DFT results

Task: estimate the r2SCAN+rVV10 result for NbOBr2F (Cmcm, #63).
Answer: formation energy -2.15 eV/atom

Task: estimate the r2SCAN result for tetragonal perovskite rubidium tantalate (P4mm, #99).
Answer: theoretical least direct gap 3.27 eV